First-principles data

formula	symmetry	theory	result	experiment
Sr3Ca2O5	Cmmm	r2SCAN	mass per unit volume 4.27 g/cc; energy relative to competing phases 109 meV/atom; E_coh per atom 5.34 eV atom⁻¹	-
monoclinic Na2Ti5Se8	Cm, monoclinic	r2SCAN	mass per unit volume 4.84 g/cc; energy relative to competing phases 68 meV/atom; E_coh per atom 4.37 eV atom⁻¹; D(E_F) 0.33 per eV per atom	-
rhombohedral YZnAsO	R-3m, rhombohedral	r²SCAN+rVV10	mass per unit volume 5.92 g/cc; E_coh per atom 5.04 eV atom⁻¹	-
Y2BiO5	P21/c	r²SCAN+rVV10	mass per unit volume 6.77 g/cc; energy relative to competing phases 33 meV/atom; E_coh per atom 6.08 eV atom⁻¹	-
Cu2NbO4F	Cmc21	r2SCAN	mass per unit volume 5.12 g/cc; energy relative to competing phases 94 meV/atom; E_coh per atom 5.15 eV atom⁻¹	-
orthorhombic PtAl4Ge5	Cmcm, orthorhombic	r2SCAN	mass per unit volume 5.33 g/cc; energy relative to competing phases 20 meV/atom; E_coh per atom 4.23 eV atom⁻¹; D(E_F) 0.22 per eV per atom	-
tetragonal Cu6InP3	P4/mmm, tetragonal	r²SCAN+rVV10	mass per unit volume 6.36 g/cc; energy relative to competing phases 238 meV/atom; E_coh per atom 3.71 eV atom⁻¹; D(E_F) 0.36 per eV per atom	-
orthorhombic NiIr2O5	Pnma, orthorhombic	r²SCAN+U	mass per unit volume 10.28 g/cc; D(E_F) 0.271 per eV per atom	-
monoclinic Mn2Sn2O5	P21/c, monoclinic	r²SCAN+U+rVV10	mass per unit volume 5.79 g/cc; energy relative to competing phases 57 meV/atom	-
orthorhombic AgS	Cmce, orthorhombic	r²SCAN+rVV10	mass per unit volume 5.63 g/cc; E_coh per atom 3.16 eV atom⁻¹	-
tetragonal Ba3HfSe5	P4/mbm, tetragonal	r2SCAN	mass per unit volume 5.56 g/cc; energy relative to competing phases 48 meV/atom; E_coh per atom 4.89 eV atom⁻¹	-
trigonal MgNi2Bi	P3, trigonal	r²SCAN+rVV10	mass per unit volume 8.46 g/cc; energy relative to competing phases 32 meV/atom; E_coh per atom 3.67 eV atom⁻¹; D(E_F) 0.62 per eV per atom	-
orthorhombic Ga2O (gallium suboxide)	Pca21, orthorhombic	r2SCAN	mass per unit volume 5.30 g/cc; energy relative to competing phases 64 meV/atom; E_coh per atom 3.96 eV atom⁻¹; D(E_F) 0.04 per eV per atom	Ga2O (phase not stated): density = 4.77 g/cm³
tetragonal FeO2 (iron dioxide)	I-42d, tetragonal	r²SCAN+U	mass per unit volume 3.31 g/cc; energy relative to competing phases 449 meV/atom	-
orthorhombic GaWN3	Pmn21, orthorhombic	r2SCAN	mass per unit volume 9.36 g/cc; E_coh per atom 5.28 eV atom⁻¹	-
cubic MgTa2N4	Fd-3m, cubic	r2SCAN	mass per unit volume 8.66 g/cc; energy relative to competing phases 32 meV/atom; E_coh per atom 6.52 eV atom⁻¹	-
tetragonal Ti2SnO6	P42/mnm, tetragonal	r²SCAN+U+rVV10	mass per unit volume 5.24 g/cc	-
SrMnGe	P4/nmm	r2SCAN	mass per unit volume 4.75 g/cc; energy relative to competing phases 83 meV/atom; E_coh per atom 3.46 eV atom⁻¹; D(E_F) 0.15 per eV per atom	-
monoclinic Ca2MgS3	C2/m, monoclinic	r2SCAN	mass per unit volume 2.62 g/cc; energy relative to competing phases 35 meV/atom; E_coh per atom 4.62 eV atom⁻¹	-
monoclinic Sr2CoRh	P2/m, monoclinic	r2SCAN	mass per unit volume 4.51 g/cc; energy relative to competing phases 55 meV/atom; E_coh per atom 3.54 eV atom⁻¹; D(E_F) 0.54 per eV per atom	-
CaY2H6	Immm	r²SCANh	mass per unit volume 3.41 g/cc; energy relative to competing phases 22 meV/atom	-
triclinic Bi2RuO5	P1, triclinic	r²SCAN+rVV10	mass per unit volume 8.93 g/cc; energy relative to competing phases 34 meV/atom; E_coh per atom 4.52 eV atom⁻¹	-
tetragonal Mn2Al5	P4/mbm, tetragonal	r2SCAN	mass per unit volume 3.88 g/cc; energy relative to competing phases 58 meV/atom; E_coh per atom 3.67 eV atom⁻¹; D(E_F) 0.26 per eV per atom	-
orthorhombic Zr3MoN5	Cmcm, orthorhombic	r2SCAN	mass per unit volume 6.88 g/cc; energy relative to competing phases 54 meV/atom; E_coh per atom 6.66 eV atom⁻¹; D(E_F) 0.02 per eV per atom	-